Calculated properties

CH3 on ethylbenzene-modified Ru(0001) (1.3 ethylbenzene molecules nm⁻²), 1.59 nm² cell, PhEt: ethylbenzene by RPBE//rev-vdW-DF2 (remark: the same calculation in rev-vdW-DF2 missed its lab check on clean surfaces; the clean surface's cell may differ in width) → change in adsorption energy from the clean surface (positive if weaker) 0.18 eV
Mo(CH2CHCH2)Cp(CO)2 adsorbed on Mo(110) precovered with 4.6 O per nm², surface cell area 1.75 nm² by rev-vdW-DF2 (remark: this method missed its lab check on clean surfaces; it may split as it lands) → change in adsorption energy from the clean surface (positive if weaker) 0.53 eV
CH3OH adsorbed on Ir(211) precovered with 1.6 hfac per nm², 1.82 nm² cell, hfac: hexafluoroacetylacetonate by r2SCAN+rVV10//rev-vdW-DF2 (remark: the same calculation in rev-vdW-DF2 missed its lab check on clean surfaces; the clean surface's cell may differ in width) → change in adsorption energy from the clean surface (positive if weaker) -0.44 eV
C6H6 adsorbed on Si-terminated C54-TiSi2(111) precovered with 18.4 Si per nm², 1.36 nm² cell by optB88-vdW//rev-vdW-DF2 (remark: the same calculation in rev-vdW-DF2 missed its lab check on clean surfaces; the surface itself rearranges; the layer rearranges into a lower form than its reference; an adsorbed state may be short-lived; the layer is metastable; it binds differently on the clean surface) → change in adsorption energy from the clean surface (positive if weaker) -0.17 eV